{"formula": "clean (0001) face of Al2O3 in the alpha phase", "case": "surface Al atom (bonded to 3 O, and to O of the adsorbate; 0.2 Å above the adsorbate-free surface's top heavy atom; one of 3 alike) beside intact adsorbed dicobalt hexacarbonyl tert-butylacetylene, adsorbed at an areal density of 0.73/nm²", "xc": "r2SCAN ΔSCF on r2SCAN+rVV10 geometries", "remark": "its lab check passed, but had no case like this; its calibration, in a metal, may not carry over; a bond of the surface opens", "Al 2p3/2 core-level binding energy (CLBE, from the surface's pre-adsorption vacuum level, aligned to one measured peak) [eV]": 78.88}